Formula & System & Functional & Remark & Result \\
\hline
otherwise H-passivated (110) surface of Si & band of the antisymmetric deformation of SiH3 bonded to Ge (4 modes per cell) at the reacting site after the step Si2H6(g) → SiH3* + SiH3* (at two bonded surface atoms (bare Ge and bare Ge)), A$_{cell}$ = 1.3 nm² & rev-vdW-DF2 & the product may have lower forms & harmonic band position averaged over modes with intensities as weights 902 cm^-1 \\
hydroxylated (101) face of α-cristobalite SiO$_2$ with 4.9 OH nm⁻² present as single silanols & band of the symmetric C-H stretch of CH3 bonded to C (2 modes per cell) at the reacting site after the step O-H* + Hf(MeCp)2Me(OMe) → O-Hf(MeCp)2(OMe)* + CH4, A$_{cell}$ = 1.6 nm² & r2SCAN+rVV10 & such values missed their lab check in r2SCAN+rVV10; the product may have lower forms & harmonic band position averaged over modes with intensities as weights 3023 cm^-1; band position with Morse anharmonic correction 2897 cm^-1; harmonic wavenumber after deuteration (H → D) 2176 cm^-1 \\